{"compound": "bare Ru(0001)", "system": "Al atom (bonded to C and 2 Cl, and to 3 Ru of the surface) of intact adsorbed AlMeCl2, coverage 0.99 per nm²", "method": "r2SCAN+rVV10", "remark": "at best metastable, as a reacted form is lower", "bond length Al-C [Å]": 1.95, "shortest bond length Al-Cl [Å]": 2.30, "longest bond length Al-Cl [Å]": 2.31, "shortest bond length Al-Ru (to the surface) [Å]": 2.54, "longest bond length Al-Ru (to the surface) [Å]": 2.89, "height above the adsorbate-free surface's top heavy atom [Å]": 2.2}